When Tl6Br3ClF2 [C2/m] is calculated with hybrid DFT (HSE06), the theoretical electronic band gap is 2.4 eV.
We ran r²SCAN + SOC on CsCl4F [C2/m] and found that its valence-band spin splitting is 0.00 meV, its spin-splitting parameter α of the valence band is 0.00 eV Å, its spin splitting of the conduction band is 0.00 meV and its spin-splitting coefficient α_CB is 0.00 eV Å.
We ran DFT (r2SCAN) on Sc6Ir5Ge [Immm] and found that its germanium 4p occupation number per atom is 3.2 and its occupied Ge 4p band center relative to the Fermi level is -3.42 eV.
We ran DFT (r2SCAN) on BaNbO(IO3)5 [Cc] and found that its effective hole mass parallel to a is 3.2 mₑ, its m*_h,b is 8.8 mₑ and its hole effective mass perpendicular to the ab plane is 23 mₑ.